With LDA on r2SCAN+rVV10 geometries, we obtain for silicon substituted on the hafnium site at the 180° domain wall on (100) in ferroelectric Pca2_1 Hf₀.₅Zr₀.₅O₂ (domains sharing one tetragonal pattern with their polar layers in register, cation types alternating plane by plane along c, charge 0, defect site (0, 0, 0) of the paraelectric parent cell, wall coverage of one defect per 51 Å²) (remark: not checked against measurements; the defect partly reverses its neighbours) an absolute value of the defect energy difference between the two domains of 0.018 eV.
Calculations on V on Al's site at the 1/2⟨110⟩ edge dislocation in Al (space group Fm-3m) (Burgers vector 1/2⟨110⟩, line along ⟨112⟩, glide plane (111), one defect per 9.8 Å of line) with DFT (PBEsol) (remark: the same calculation in r2SCAN missed its lab check; only the best place tried, as it's hardly bound or is repelled) yield a binding energy to the dislocation (positive = attractive) of 0.01 eV.
With r2SCAN+rVV10, we obtain for Hf₀.₅Zr₀.₅O₂:Ge (6.25 cat%) in the monoclinic P21/c phase (-1% biaxial strain relative to the polar phase's (111) plane, lowest-energy orientation for this phase, one Hf₁₅Zr₁₅Ge₂O₆₄ SQS cell) (remark: the monoclinic phase is strongly distorted) a mean qB(Ge) of 2.52 e, a mean qB(Hf) of 2.73 e, a mean qB(Zr) of 2.69 e and a mean qB(O) of -1.35 e.
With r2SCAN+rVV10 on r2SCAN geometries, we obtain for one impact of a neutral 36 eV Ar atom on (0001)-oriented graphite (incident along the normal, aimed at a point 0.1 Å from the highest C atom, on a line that passes 0.10 Å from C at the top and 1.36 Å from C at the top, slab at 0 K, at the moment of the greatest force on the projectile) (remark: not checked against measurements; one trajectory, not a mean) a P.E. w.r.t. the resting slab and a non-interacting projectile of 18.17 eV.
With DLPNO-CCSD(T)/CBS//B3LYP-D4 plus ωB97M-V/SMD solvation, we obtain for the oxidation of the silicon model compound Si(SiH₃)₂(OH)–H at the Si–H bond with HO₂⁻ in water (stepwise oxidative pathway, 1 M etchant, 3 added explicit waters) (remark: this method missed its lab check; the change with temperature is unreliable) a log10(k_Eyring/s⁻¹) per bond at 80 °C with 1 mol/L etchant of 5.0.
Calculations on antisite Al on the N sublattice in 2H-aluminium nitride (charge +3, spin 1/2, about C1 symmetry, nucleus: N with 4 Al at 1.83 to 1.93 Å, 2.82 Å from the atom with the most spin) with PBEsol on HSE06 geometries (remark: this charge is never the stable one) yield an isotropic hyperfine parameter A_iso of ¹⁴N of 15.9 MHz, an axial part b of the ¹⁴N hyperfine interaction (A∥ = a_iso + 2b) of 2.59 MHz, an e²Qq/h (¹⁴N) of -0.27 MHz and an atomic spin population (Voronoi partitioning) of 0.059 electrons.
With detailed balance with unit sticking on optB88-vdW//rev-vdW-DF2, we obtain for SiCl₃N(C(CH₃)(NCH(CH₃)₂))(CH(CH₃)₂) on Si-terminated NiSi₂(111) (remark: the same calculation in rev-vdW-DF2 missed its lab check on binding energies; a lower, chelated state may have been missed) a desorption rate constant at 200 °C, log10(k/s⁻¹) of 12.0, a desorption rate constant at 300 °C, log10(k/s⁻¹) of 13.0 and a desorption rate constant at 400 °C, log10(k/s⁻¹) of 13.7.
Calculations on the Ge–B complex (Ge(Si)–B(Si)) in c-elemental silicon (charge -1, C3v symmetry, local vibrational mode: the 2nd highest of 2) with PBEsol at r2SCAN's lattice yield a harmonic vibrational frequency (64-site supercell, single k-point) of 548 1/cm.
With ωB97M-V//ωB97X-D3(BJ), we obtain for the gas-phase dissociation YMe2(OH) → YMe(OH) + CH3 (remark: not checked against measurements) a dissociation energy at 0 K of 2.86 eV.
With r2SCAN ΔSCF, we obtain for F on O's site next to Ge on Si's site in α-quartz SiO2 (space group P3221) (charge -1, atom: F with 1 Si at 1.69 Å, part of the defect) (remark: such values missed their lab check, which had only other elements) a F 1s core-level shift with respect to F_O in the +1 charge state of -6.60 eV, an initial-state component of the F 1s XPS chemical shift, referenced to fluorine substituting for oxygen in the +1 charge state of -6.20 eV and a final-state screening term in ΔEB(F 1s) relative to F_O(q = +1) of -0.40 eV.
With r2SCAN-D4//ωB97X-D3(BJ), we obtain for the gas-phase dissociative ionization e⁻ + Si(NMe2)2(OiPr) → Si(NMe2)(OiPr)⁺ + NMe2 + 2 e⁻ (remark: not checked against measurements) a thermodynamic threshold (T = 0 K) of 9.50 eV.
Calculations on a shorted capacitor of tetragonal (P4mm) BaTiO3 (001) between Rh(001) electrodes (17 cation planes thick, ending in TiO2, fcc Rh strained to fit the film, abrupt single-domain model, planes counted from the interface that the polarization points away from) with r2SCAN+rVV10 (remark: not checked against measurements) yield an average cation Bader charge in cation layer 1 of 2.13 e, an average cation Bader charge in cation layer 2 of 1.57 e, an average cation Bader charge in cation layer 3 of 2.29 e, an average cation Bader charge in cation layer 4 of 1.56 e, an average cation Bader charge in cation layer 5 of 2.30 e and an average cation Bader charge in cation layer 6 of 1.56 e.
With r2SCAN-D4//ωB97X-D3(BJ), we obtain for the gas-phase ion-pair formation e⁻ + HfBr3 → HfBr2⁺ + Br⁻ + e⁻ (remark: not checked against measurements) a thermodynamic threshold (T = 0 K) of 8.65 eV.
With LAK on r2SCAN geometries, we obtain for an O atom (neighbours Zn at 1.91 Å (which has 3 O), Zn at 1.99 Å (4 O), Zn at 2.14 Å (5 O), In at 2.24 Å (4 O); 3.3 Å from the defect) at an O vacancy holding one H (charge 0; as H on metal; the missing O was bonded to 1 In and 2 Zn; nearest metals Zn at 1.8 Å, Zn at 2.0 Å, In at 2.1 Å, In at 3.2 Å and Zn at 3.3 Å) in amorphous indium zinc oxide with an atomic In:Zn ratio of 1:2 (remark: a learned potential made the glass; it may ionize in a larger cell; this form is never the stable one in HSE06) a s-orbital spin population in the atom's PAW sphere of 0.011 electrons and a p-orbital spin population in the atom's PAW sphere of 0.044 electrons.
With r2SCAN meta-GGA, we obtain for a-Ga-Zn-O (Ga:Zn = 1:2) containing an F_i defect (site where it relaxes to a fluoride ion in the -1 charge state, F coordinated to two Ga (2.01, 2.11 Å) and one Zn (2.28 Å), Fermi level at the CBM, referenced to ½F₂) (remark: a learned potential made the glass; not checked against measurements; one site in one model) a formation energy of the defect in the -1 charge state of -2.85 eV.
Calculations on Ir interstitial in a-Ni₅₅W₄₅ (largest interstitial voids as initial sites, relaxed, arithmetic mean over sites) with RPBE on r2SCAN geometries (remark: not checked against measurements; a learned potential made the glass) yield a solution energy relative to bulk Ir of -0.32 eV and a solution energy at the saddle point of the lowest-barrier hop, relative to bulk Ir of 1.67 eV.
Calculations on MoP (molybdenum monophosphide) (space group P6̄m2, #187) with rev-vdW-DF2 yield a maximum phonon frequency without LO-TO splitting of 427 1/cm, a ZPE of 0.053 eV/atom and a S_vib at 298 K per mole of formula units of 42.5 J/(mol K).
Calculations on an In atom (bonded to 4 O and 1 H; to 5 O without the defect; 1.78 Å from the defect) at an O vacancy holding one H (charge -1; as H on metal; the missing O was bonded to 1 Ga and 2 Zn; nearest metals Zn at 1.3 Å, Zn at 1.6 Å, Ga at 1.7 Å, In at 3.1 Å and Zn at 3.5 Å) in low-density non-crystalline InGaZnO₄ (mass density 5.24 g/cm³) with r2SCAN meta-GGA (remark: such values missed their lab check, which had only other elements; a learned potential made the glass; metals trap two of the electrons, and in HSE06 such forms are almost never as stable as charge +1; the sign means little, as η is near 1) yield a quadrupole coupling constant C_Q of ¹¹⁵In of 207 MHz and an electric field gradient asymmetry parameter of 0.95.
With ωB97X-D3(BJ), we obtain for the reactant adduct in the vapor-phase ligand-exchange step RhCl(PF₃)₂ + BH₃ → RhH(PF₃)₂ + BH₂Cl (singlet spin state) a S_rel (298 K, 1 bar, separated reactants as zero) of -147.6 J/(mol K), a Rh–B bond length (additional bond between the reactants) of 2.09 Å, a MBO of the extra Rh–B bond between the two reactants of 0.76 and a Hirshfeld fragment charge (first reactant) of 0.12 e.
Calculations on gaseous Zn(iBu) (name: isobutylzinc) with CCSD(T)//ωB97X-D3(BJ) (remark: not checked against measurements) yield a vertical ionization energy of 6.90 eV, an IP_ad of 6.73 eV, an electron affinity at the fixed neutral geometry of 0.74 eV, an AEA of 0.82 eV and a vertical detachment energy of the anion of 0.93 eV.
Calculations on the splitting of the Si–Si linkage in Si(SiH₃)F₂-SiH₃ (a molecular model of silicon) by the combined action of HF and ethanoic acid in water (explicit solvation by 3 extra waters, 1 molar etchant in preassociated form, associative channel) with r2SCAN-D4/SMD//B3LYP-D4 (remark: this method missed its lab check) yield a Gibbs energy change ΔG for forming the prereaction complex from the separated reactants at 25 °C of 20.2 kJ mol⁻¹, a G(TS1) − ΣG(isolated reactants) at 25 °C (Si–F bond formation and 2 H transfers) of 21.8 kJ mol⁻¹, a relative Gibbs energy of intermediate 1 (adduct, 25 °C, separated reactants = 0) of 11.8 kJ mol⁻¹, a Gibbs free energy of the second intermediate (bond cleaved, new group on the central atom) relative to the separated reactants at 25 °C of 69.0 kJ mol⁻¹ and a relative free energy of the product complex (PC) at 25 °C, with the sum of the isolated reactants set to zero of -103.9 kJ mol⁻¹.
Calculations on the reaction [C2H4O]H* + HfCl4 → [C2H4O]HfCl3* + HCl at a full inhibitor layer of ethanol (bound by EtOH → C2H5O* + ½ H2; 4.2 per nm²) on bare platinum(111) (10 Pa gas pressure, 1.67 nm² cell) with transition-state theory on optB88-vdW//r2SCAN+rVV10 (remark: not checked against measurements; from a constrained structure, not a true saddle; the reference layer relaxed to a lower form; with estimated vibrations) yield an Arrhenius activation energy for reaction from the adsorbed state (250 °C) of 1.14 eV, a log10 of the rate constant from the adsorbed state in s⁻¹ at 250 °C of 2.1 and a log10 of the reaction probability per surface collision at 250 °C of -1.9.
With harmonic transition-state theory on RPBE//rev-vdW-DF2, we obtain for SiI₃(ads) → SiI₂(ads) + I(ads) on C54-TiSi₂(131) (Si/Ti termination, a < b < c) (remark: the path may rise further; the barrier may be far too high, as the path may not begin at the reactant's lowest pose; only an estimate, as no saddle converged; further bonds break past the saddle) a 200 °C forward rate constant, log10(k/s⁻¹) of 9.1, a 300 °C forward rate constant, log10(k/s⁻¹) of 9.7, a 400 °C forward rate constant, log10(k/s⁻¹) of 10.1 and a log10 of the reverse rate coefficient in s⁻¹ per surface site at 300 °C, for unit coverages of the reacting species of 5.3.
Calculations on the reaction Br(g) → Br(surface) on initially bare Cu(100), after adsorbing 1.0 Br per nm² (1.01 nm² cell) with r2SCAN+rVV10 (remark: this method missed its lab check) yield a mean reaction energy between zero coverage and this coverage of -3.54 eV.